First-principles data

r2SCAN run on wurtzite GaN [P63mc], Fe-on-Ga substitution paired with a B-on-Ga substitution, in its lowest form at each charge (remark: not checked against measurements) finished: relaxation volume (charge -1, Fermi level at the valence band top) = -10.2 Å³, relaxation volume (charge -1, Fermi level at the conduction band bottom) = -15.9 Å³, slope of the formation energy with tensile biaxial strain in the (001) plane (charge -1, Fermi level at the valence band top) = 216 meV/%, slope of the formation energy with tensile strain under uniaxial stress along [100] (charge -1, Fermi level at the valence band top, minimum over orientations) = 46 meV/%, slope of the formation energy with tensile strain under uniaxial stress along [100] (charge -1, Fermi level at the valence band top, maximum over orientations) = 87 meV/%
DD-r2SCAN run on cubic Sc2O3 [Ia-3], interstitial H paired with a Mg-on-Sc substitution, in its lowest form at each charge (remark: the pair may not be bound; not checked against measurements) finished: relaxation volume (charge -2, Fermi level at the valence band top) = 3.0 Å³, relaxation volume (charge -2, Fermi level at the conduction band bottom) = 0.4 Å³, slope of the formation energy with tensile biaxial strain in the (001) plane (charge -2, Fermi level at the valence band top, minimum over orientations) = -47 meV/%, slope of the formation energy with tensile biaxial strain in the (001) plane (charge -2, Fermi level at the valence band top, maximum over orientations) = -33 meV/%, slope of the formation energy with tensile strain under uniaxial stress along [110] (charge -2, Fermi level at the valence band top, minimum over orientations) = -30 meV/%, slope of the formation energy with tensile strain under uniaxial stress along [110] (charge -2, Fermi level at the valence band top, maximum over orientations) = 5 meV/%
HSE06 run on zinc-blende InP [F-43m], Mn-on-In substitution, in its lowest form at each charge finished: relaxation volume (charge -1, Fermi level at the valence band top) = -5.9 Å³, relaxation volume (charge -1, Fermi level at the conduction band bottom) = -20.1 Å³, slope of the formation energy with tensile biaxial strain in the (001) plane (charge -1, Fermi level at the valence band top) = 24 meV/%, slope of the formation energy with tensile strain under uniaxial stress along [110] (charge -1, Fermi level at the valence band top) = 12 meV/%
r2SCAN run on alpha-Al2O3 [R-3c], Ca on Al's site next to Hf on Al's site, in its lowest form at each charge (remark: not checked against measurements) finished: relaxation volume (charge +1, Fermi level at the valence band top) = 22.7 Å³, relaxation volume (charge +1, Fermi level at the conduction band bottom) = 30.7 Å³
r2SCAN run on hexagonal La2O3 [P-3m1], Y-on-La substitution paired with a Hf-on-La substitution, in its lowest form at each charge (remark: not checked against measurements) finished: relaxation volume (charge 0) = -5.9 Å³
DD-r2SCAN run on c-Si, interstitial Na paired with Pt at a substitutional site, in its lowest form at each charge (remark: the spin is unsure) finished: relaxation volume (charge -1, Fermi level at the valence band top) = 12.3 Å³, relaxation volume (charge -1, Fermi level at the conduction band bottom) = 15.0 Å³, slope of the formation energy with tensile biaxial strain in the (001) plane (charge -1, Fermi level at the valence band top, minimum over orientations) = -260 meV/%, slope of the formation energy with tensile biaxial strain in the (001) plane (charge -1, Fermi level at the valence band top, maximum over orientations) = -15 meV/%, slope of the formation energy with tensile strain under uniaxial stress along [110] (charge -1, Fermi level at the valence band top, minimum over orientations) = -127 meV/%, slope of the formation energy with tensile strain under uniaxial stress along [110] (charge -1, Fermi level at the valence band top, maximum over orientations) = -7 meV/%
HSE06 run on cubic BAs [F-43m], B vacancy paired with a Be-on-B substitution, in its lowest form at each charge (remark: the spin is unsure; the pair may not be bound; not checked against measurements) finished: relaxation volume (charge -2, Fermi level at the valence band top) = 1.7 Å³, relaxation volume (charge -2, Fermi level at the conduction band bottom) = 3.8 Å³, slope of the formation energy with tensile biaxial strain in the (001) plane (charge -2, Fermi level at the valence band top, minimum over orientations) = -86 meV/%, slope of the formation energy with tensile biaxial strain in the (001) plane (charge -2, Fermi level at the valence band top, maximum over orientations) = 101 meV/%, slope of the formation energy with tensile strain under uniaxial stress along [110] (charge -2, Fermi level at the valence band top, minimum over orientations) = -87 meV/%, slope of the formation energy with tensile strain under uniaxial stress along [110] (charge -2, Fermi level at the valence band top, maximum over orientations) = 186 meV/%
PBEsol run on Nb [Im-3m], Rh on Nb's site (remark: this method missed its lab check) finished: relaxation volume = -5.1 Å³
HSEsol run on diamond-cubic Ge [Fd-3m], divacancy, in its lowest form at each charge (remark: the spin is unsure) finished: relaxation volume (charge -2, Fermi level at the valence band top) = -32.2 Å³, relaxation volume (charge -2, Fermi level at the conduction band bottom) = -47.9 Å³, slope of the formation energy with tensile biaxial strain in the (001) plane (charge -2, Fermi level at the valence band top) = 198 meV/%, slope of the formation energy with tensile strain under uniaxial stress along [110] (charge -2, Fermi level at the valence band top, minimum over orientations) = 71 meV/%, slope of the formation energy with tensile strain under uniaxial stress along [110] (charge -2, Fermi level at the valence band top, maximum over orientations) = 122 meV/%
HSE06 run on monoclinic HfO2, Nb-on-Hf substitution paired with a La-on-Hf substitution, in its lowest form at each charge (remark: not checked against measurements) finished: relaxation volume (charge +1, Fermi level at the valence band top) = 11.0 Å³, relaxation volume (charge +1, Fermi level at the conduction band bottom) = 11.0 Å³
r2SCAN run on sinoite (Si2N2O), P-on-Si substitution paired with a P-on-Si substitution, in its lowest form at each charge (remark: not checked against measurements) finished: relaxation volume (charge -2, Fermi level at the valence band top) = 13.4 Å³, relaxation volume (charge -2, Fermi level at the conduction band bottom) = -7.9 Å³, slope of the formation energy with tensile biaxial strain in the (001) plane (charge -2, Fermi level at the valence band top) = -208 meV/%, slope of the formation energy with tensile strain under uniaxial stress along [100] (charge -2, Fermi level at the valence band top) = -38 meV/%
DD-r2SCAN run on rutile SnO2, Sb-on-Sn substitution paired with a N-on-O substitution, in its lowest form at each charge (remark: not checked against measurements) finished: relaxation volume (charge 0) = -0.5 Å³, slope of the formation energy with tensile biaxial strain in the (001) plane (charge 0) = 5 meV/%, slope of the formation energy with tensile strain under uniaxial stress along [100] (charge 0) = 1 meV/%